Calculated properties

- V2CoBeB6 (space group #38): r2SCAN theoretical density 5.09 g/cm3, signed distance to the hull of all other phases (positive above) 57 meV atom⁻¹, atomization energy per atom 6.00 eV per atom, DOS at the Fermi level 0.30 per eV per atom
- Mg5B2 (space group #166): r2SCAN theoretical density 1.96 g/cm3, signed distance to the hull of all other phases (positive above) 220 meV atom⁻¹, atomization energy per atom 2.85 eV per atom, DOS at the Fermi level 0.32 per eV per atom
- HfWRu (space group #99): r2SCAN theoretical density 15.50 g/cm3, signed distance to the hull of all other phases (positive above) 113 meV atom⁻¹, atomization energy per atom 7.34 eV per atom, DOS at the Fermi level 0.33 per eV per atom
- Nb3Mn3Si2B (space group #189): r2SCAN theoretical density 7.05 g/cm3, signed distance to the hull of all other phases (positive above) 50 meV atom⁻¹, atomization energy per atom 5.49 eV per atom, DOS at the Fermi level 0.60 per eV per atom
- LaAlO3 (space group #2): r2SCAN theoretical density 4.68 g/cm3, signed distance to the hull of all other phases (positive above) 107 meV atom⁻¹, atomization energy per atom 6.72 eV per atom; vs experiment: LaAlO3 (pseudocubic perovskite, R-3c): density 6.51 g/cm³ (single crystal, 298 K)
- ErCrCoSi2 (space group #123): r2SCAN theoretical density 7.25 g/cm3, signed distance to the hull of all other phases (positive above) 8 meV atom⁻¹, DOS at the Fermi level 0.38 per eV per atom
- In2MoO3 (space group #14): r2SCAN theoretical density 6.31 g/cm3, signed distance to the hull of all other phases (positive above) 54 meV atom⁻¹, atomization energy per atom 4.68 eV per atom, DOS at the Fermi level 0.20 per eV per atom
- Ti4MnBi2 (space group #140): r2SCAN theoretical density 7.87 g/cm3, signed distance to the hull of all other phases (positive above) -75 meV atom⁻¹, atomization energy per atom 4.09 eV per atom, DOS at the Fermi level 0.38 per eV per atom